{"formula": "trigonal Pd₂Al₃ intermetallic", "sg": "P3̄m1", "xc": "PBEsol + non-self-consistent spin-orbit coupling on rescaled r²SCAN geometries", "remark": "not checked against measurements", "area-normalized bulk ballistic conductance G_bal/A along [112̄0] at 300 K [×10¹⁵ S/m²]": 0.555}
{"formula": "Nb_n cluster (n = 3) on a clean wurtzite ZnO(101̄0) slab", "case": "most stable configuration found, no reaction with the surface", "xc": "rev-vdW-DF2", "remark": "the same calculation in r2SCAN+rVV10 missed its lab check; rests on an intact structure that is metastable against reacting with the surface; the program warned about an electronic state; the flat form isn't level", "binding energy per atom relative to free atoms (positive = bound) [eV]": 5.42}
{"formula": "a bilayer of GaSe-type GaInSe2 (Se-Ga-In-Se from the bottom) on GaSe-type GaInSe2 (Se-In-Ga-Se from the bottom) in AbbA CbbC stacking", "case": "sites lettered from the bottom, anions in capitals", "xc": "rev-vdW-DF2", "remark": "not checked against measurements; sensitive to the choice of valence shells", "total energy relative to AbbA BaaB stacking [meV per unit cell]": -9.98, "interlayer spacing d (between the facing atomic planes) [Å]": 3.057}
{"formula": "CH3 adsorbed on Ru/Si-terminated CsCl-type RuSi(110) precovered with 3.1 PF3 per nm²", "case": "0.97 nm² cell", "xc": "rev-vdW-DF2", "d_min(C–Ru), adsorbate C to surface Ru [Å]": 2.20, "longest C-H bond length in the adsorbate [Å]": 1.10}
{"formula": "clean (001) facet of m-WO₃", "case": "ligand transfer O* + Hacac → O-H* + acac*, which hands acac to a top W atom (originally bonded to 5 O), periodic surface cell, 1.08 nm² in area", "xc": "r²SCAN+rVV10", "remark": "not checked against measurements; a higher saddle may lie on the way; a lower path may exist; its electronic state is in doubt; the saddle covers only part of the step; the saddle may be that of another motion", "barrier height measured from the adsorbed state [eV]": 3.92, "relative energy of the transition state, with the separated reactants as zero [eV]": 2.51, "maximum energy climb along the reaction path, from any state to a later one [eV]": 3.92}
{"formula": "aqueous oxidation of the Si-Si bond of SiH(OSiH3)2-SiH3 (a cluster model of silicon's native oxide) by ClO⁻", "case": "3 extra explicit H2O, [etchant] = 1 M, multistep oxidation pathway", "xc": "LC-ωPBE-D3(BJ)/SMD//B3LYP-D4", "remark": "this method missed its lab check; the change with temperature is unreliable; only the oxidant's O transfer was searched, and its Cl transfer may be much faster", "log10 of the reaction rate per bond in 1/s from the Eyring equation at 80 °C with 1 M etchant": 3.0}
{"formula": "tetragonal MoSi₂ (molybdenum silicide)", "sg": "I4/mmm", "case": "vacancy on the Si sublattice", "xc": "RPBE", "remark": "the same calculation in r2SCAN missed its lab check on diffusion in compounds; may not be converged with the cell's size", "sum of defect formation energy and basal-plane migration barrier, stoichiometric crystal at 300 °C [eV]": 2.64, "activation enthalpy for diffusion parallel to c, ΔH_f + ΔH_m, at stoichiometry and 300 °C [eV]": 3.22}
{"formula": "(101) surface of α-cristobalite SiO₂ with 4.9 Q³ silanols/nm²", "case": "band of the antisymmetric C-H stretch of CH3 bonded to N (the higher in wavenumber of 2 such; 5 modes per cell) at the reacting site before the step O-Mo(NMe2)3* → O-MoH(NMe2)2* + MeN=CH2 (earlier: Mo(NMe2)4 binds at O-H and loses NMe2 as HNMe2), computational cell 1.6 nm² in area", "xc": "rev-vdW-DF2", "average length of the bonds undergoing the stretching vibration [Å]": 1.100}